Crystal & Symmetry & System & Method & Result \\
\hline
Na$_{8}$Cu$_{5}$O$_{10}$ & Cm & - & r2SCAN & largest local moment 0.60 Bohr magnetons; saturation magnetic polarisation J$_{s}$ 0.00 T; energy of the lowest non-ferromagnetic order relative to the ferromagnetic state -9 meV per magnetic atom \\
YZr & Pbcm & - & PBEsol & B$_{0}$ 53 GPa \\
ordered Sn$_{0.875}$Si$_{0.125}$O$_{2}$ & Immm & - & r2SCAN & lattice thermal conductivity along the a axis at 300 K from the Boltzmann transport equation with r2SCAN 15.40 W/(m K); BTE-calculated b-direction phonon thermal conductivity κ$_{ph}$ at 300 K in r2SCAN 16.35 W/(m K); c-axis phonon thermal conductivity κ$_{ph}$ at T = 300 K (Boltzmann transport equation, r²SCAN meta-GGA) 17.97 W/(m K); phonon MFP at 50% of cumulative κ$_{L}$ at 300 K from the Boltzmann transport equation with r2SCAN 55.8 nm; mean κ$_{lat}$ at 300 K with no phonon–isotope scattering (r2SCAN phonon BTE) 17.05 W/(m K); proportion of heat-carrying phonon scattering due to four-phonon interactions in an r2SCAN BTE calculation at 300 K 5.0 % \\
CsAsTe$_{2}$ & P2$_{1}$/c & (120) surface & r2SCAN+rVV10 & surface formation energy 0.25 J m-2 \\
In2SnTe & I-42d & - & Meep, on r2SCAN+rVV10 with the gap of HSE06 & wire grid polarizer contrast ratio at 365 nm 31.3 dB; WGP transmittance at 365 nm 65 % \\
ZrSnO$_{4}$ & Cmmm & - & ensemble Monte Carlo (on r2SCAN's valleys corrected by HSE06) & electron drift velocity at 100 kV/cm 1.07 10⁷ cm/s \\
Ta2W5 & R-3m & - & r2SCAN & B$_{0}$ 285 GPa \\
Pb2GeTeSe2 & P3m1 & - & HSE06 & calculated minimum direct band gap 0.88 eV \\
Nb$_{3}$N$_{2}$ & Immm & temperature: 100 & Boltzmann equation in the hybrid HSE06 & mean frequency-normalised phonon linewidth at 100 K from HSE06 Boltzmann transport 0.09 %; relative coherence contribution to the lattice thermal conductivity at 100 K (BTE, HSE06) 0.02 % \\
Nb$_{4}$SiC$_{3}$ & P6$_{3}$/mmc & - & anisotropic Eliashberg theory in r2SCAN & anisotropic Eliashberg T$_{c}$ (r2SCAN) 11.0 K \\
Ag2ZnSnS4 & I-42m & temperature: 300 & Boltzmann equation in PBEsol & isotropic average of κ$_{ph}$ at T = 300 K from the Peierls-Boltzmann equation at the PBEsol level 1.70 W/(m K); phonon thermal conductivity κ$_{ph}$ in the direction where it is lowest, from the Boltzmann equation with the PBEsol functional at 300 K 1.36 W/(m K); κ$_{L}$,max/κ$_{L}$,min at 300 K from the PBEsol phonon BTE 1.38; average fractional linewidth Γ/ω at T = 300 K from the phonon BTE with PBEsol force constants 3.18 %; κ$_{C}$/(κ$_{P}$ + κ$_{C}$) at T = 300 K (PBEsol phonon BTE) 7.15 % \\
VSb$_{3}$O$_{7}$ & P-1 & (01-2) surface & PBEsol & ionisation energy 5.87 eV \\